Computed values

compound	space group	system	functional	remark	result
orthorhombic Al8P7As	Amm2	Hg_{Al} (site 6 of 6), 1/16 substitution	r²SCAN+rVV10	doubtful	total spin magnetic moment of the cell 0.333 μB; max. atomic spin moment ms 0.051 μB
tetragonal Cs2Sr2AsBi	P4mm	Ge_{Bi}, 1/4 substitution	r2SCAN meta-GGA	-	total spin magnetic moment of the cell 1 μB
monoclinic AgCrTiS4	P2	vanadium at the Ti position (site 2 of 2), 1/4 substitution	r²SCAN+rVV10	-	total spin magnetic moment of the cell 13 μB; max. atomic spin moment ms 2.819 μB
La2Sn2O7 pyrochlore	-	Sr_{La}, 1/8 substitution	r²SCAN+D3(BJ)-ATM	doubtful: the moment doesn't fit the electron count, so bands are partly filled on this k-mesh	total spin magnetic moment of the cell 0.685 μB; max. atomic spin moment ms 0.077 μB
monoclinic LaMnF5	C2/c	neutral V_{F} (next to 1 La and 1 Mn), cell size N_atoms = 28	r2SCAN meta-GGA	not the ground state; doubtful: the run may have ended in a false, metastable or unconverged electronic or spin state	total spin magnetic moment of the cell 19 μB
B20 RuGe	P2_13	Se_{Ru}, 1/16 substitution	r2SCAN meta-GGA	-	total spin magnetic moment of the cell 2 μB; max. atomic spin moment ms 0.275 μB
orthorhombic Ba2HgS3	Pnma	P_{S} (site 3 of 3), P doping level: 4.17%	DFT-LDA	-	total spin magnetic moment of the cell 1 μB; max. atomic spin moment ms 0.533 μB
huntite-type EuAl3B4O12	-	S_{O} (site 2 of 3), 1/24 substitution	HISS	-	total spin magnetic moment of the cell 12 μB; max. atomic spin moment ms 5.965 μB
tetragonal Cs3MnH5	I4/mcm	Rb_{Cs} (8-fold site), 1/12 substitution	r²SCAN+rVV10	-	total spin magnetic moment of the cell 20 μB; max. atomic spin moment ms 3.687 μB
rhombohedral RhIrB2O6	R-3	Pt_{Ir}, 1/4 substitution	MS0	-	total spin magnetic moment of the cell 0.999 μB; max. atomic spin moment ms 0.499 μB
CuInSi2O6	R3	B substituting for Si (site 1 of 2), 1 in 8	GGA-PBEsol	-	total spin magnetic moment of the cell 1 μB; max. atomic spin moment ms 0.352 μB
orthorhombic BaSrGa4O8	Imm2	Pb_{Ga}, 1/8 substitution	GGA-PBEsol	-	total spin magnetic moment of the cell 1 μB; max. atomic spin moment ms 0.198 μB
monoclinic K2AcLaS4	P2/m	neutral V_{Ac}, cell size N_atoms = 32	r²SCAN+D4	-	total spin magnetic moment of the cell 3 μB; max. atomic spin moment ms 0.457 μB
monoclinic NaAlF4	P2_1/m	Zn_{Al}, 1/4 substitution	PBEsol+D3(BJ)	-	total spin magnetic moment of the cell 1 μB; max. atomic spin moment ms 0.208 μB
tetragonal LiCd2GaS4	I-42m	Bi_{Cd}, 1/8 substitution	GGA-PBEsol	doubtful: the moment doesn't fit the electron count, so bands are partly filled on this k-mesh	total spin magnetic moment of the cell 0.776 μB; max. atomic spin moment ms 0.180 μB
3R-GaSe	-	In_{Se} (site 2 of 2), 1/14 substitution	r2SCAN meta-GGA	-	total spin magnetic moment of the cell 1 μB; max. atomic spin moment ms 0.118 μB